Calculated properties

LiBi₂NbO₆ (space group Pm, No. 6) was studied in PBEsol, where its average distance from Bi to its 5 nearest neighbors equals 2.330 Å.
Within PBEsol+D3(BJ), Mg₂Zn₄S₃Te₃(010) surface (space group Cm, No. 8) (t_film = 18.5 Å) is found to have an EA of 4.03 eV.
Within PBE, Ti₃Ag(111) surface (space group Pm3̄m, No. 221) (t_film = 11.7 Å) is found to have a workfunction of 4.21 eV.
Rb2KFeF6 (space group Fm-3m) was studied in PBE, where its max. atomic spin moment ms equals 4.299 μ_B.
A neutral P vacancy (VP) (next to 4 Al) in ordered In₀.₂Al₀.₈P₀.₄As₀.₆ (space group R3m, No. 160) (30-atom simulation cell) was studied in PBEsol, where its mean outward NN displacement Δr around the defect equals -0.179 Å and its maximum host-atom displacement equals 0.505 Å.
Within PBE, a (110)-oriented surface of stannic sulfide (SnS₂) (space group I4̄2d, No. 122) (t_film = 13.0 Å) is found to have a specific surface energy of 0.49 J/m².
A (001)-oriented surface of yttrium(III) nitride (YN) (space group Fm3̄m, No. 225) (t_film = 14.5 Å) was studied in LDA, where its VBM depth below vacuum equals 3.49 eV.
ordered Rb₀.₅K₀.₅Sr₃ (space group P6̄m2, No. 187) was studied in r²SCAN+D4, where its density of states N(E) averaged over approximately EF ± 0.4 eV equals 1.139 states/eV per atom.